Computed values

According to r²SCAN, Ba3Y2Si3O12 (Ia-3d, #230) has a compression modulus of 120 GPa.

According to r²SCAN, the (01-12) surface of Zr2WOs3 (R-3m) has a work function of 4.16 eV.

At the r²SCAN level, Lu4Mn4B13C3(20-1) surface (Pm, #6) shows a specific surface energy of 2.87 J/m².

According to r²SCAN, TaNb2AuC2S (R3m, #160) has a compression modulus of 194 GPa.

At the r²SCAN level, Ca6MnCu22 intermetallic (Fm-3m, #225) shows an average volume per atom of 15.6 Å³ per atom.

At the r2SCAN+rVV10 level, Ta5MoTe4 (tantalum molybdenum telluride) (Cmmm, #65) shows a compression modulus of 70 GPa.

At the RPBE level, a (01-12)-oriented surface of HfTi2N3 (hafnium titanium nitride) (P-3m1, #164) (slab: large) shows a DFT (RPBE) adsorption energy for H* of -0.29 eV.

According to r²SCAN, a (221)-oriented surface of Sc3TaC4 (scandium tantalum carbide) (Pm-3m, #221) has a specific surface energy of 1.47 J/m².

At the r²SCAN level, BiSiS3 (R-3) shows an ε_elec from r2SCAN of 7.85.

When CdSe (α, P63mc) is measured, the formation enthalpy is -147.7 kJ/mol, or -0.7654 eV/atom (298.15 K, second-law evaluation, Knudsen effusion vapour pressure). At the HSE06+D3 level, zinc-blende CdSe (F-43m, #216) shows a formation energy per atom of -0.69 eV/atom.

According to r²SCAN, W3Ni2CP (Fd-3m) has a theoretical density of 14.31 g/cm3, an energy above the lowest-energy combination of other phases of 59 meV/atom, a cohesive energy (E_coh) of 6.53 eV/atom and a DOS at the Fermi level of 0.48 per eV per atom.

According to r2SCAN+rVV10, Cs4Bi2S (cesium bismuth sulfide) (C2/m, #12) has a theoretical density of 5.31 g/cm3, an energy above the lowest-energy combination of other phases of 78 meV/atom, a cohesive energy (E_coh) of 2.39 eV/atom and a DOS at the Fermi level of 0.10 per eV per atom.

At the LDA level, a (112)-oriented surface of ScTiPd2Sn2 intermetallic (P-4m2, #115) shows a work function of 4.38 eV.

According to r²SCAN, CoNi3GaGe3 (cobalt nickel gallium germanide) (Pmn21, #31) has a theoretical density of 8.25 g/cm3, an energy above the lowest-energy combination of other phases of 40 meV/atom, a cohesive energy (E_coh) of 4.36 eV/atom and a DOS at the Fermi level of 0.26 per eV per atom.

In experiments on PtSi (Pnma), the band gap is 0 eV (B31, a metal, no gap). At the revTPSS level, orthorhombic PtSi (Pnma) shows a computed bandgap of 0.00 eV.

At the r²SCAN level, Ir2Ge5 (C2/c) shows a net spin moment of 0.00 μB per atom.